HSE06 hybrid DFT predicts that the In4AlPSb4(100) surface [Imm2] (8.9 Å film) has a VBM depth below vacuum of 5.1 eV. HISS predicts that a sheet of ZrSnS2Se2 [Pmn21] (3 layers) has a VBM depth below vacuum of 6.9 eV. mBEEF predicts that the In5PAs4(010) surface [Imm2] (10.7 Å film) has a VBM depth below vacuum of 5.3 eV. DFT-LDA predicts that the Ag4SbSe4(110) surface [C2/m] (7.4 Å film) has a VBM depth below vacuum of 5.6 eV. DFT (PBEsol) predicts that the CsH2I(010) surface [Pmmn] (11.1 Å film) has a VBM depth below vacuum of 5.1 eV. rev-vdW-DF2 gives a free-standing 2D crystal of NbTeSeI2 [C2/m] (1 layer) a VBM depth below vacuum of 5.0 eV. r2SCAN meta-GGA gives the (10-10) surface of Zn3S2Te [P63mc] (10.3 Å film) a VBM depth below vacuum of 4.7 eV. HSE06 hybrid DFT gives the (100) facet of europic fluoride (EuF3) [Pnma] (9.9 Å film) a VBM depth below vacuum of 8.9 eV.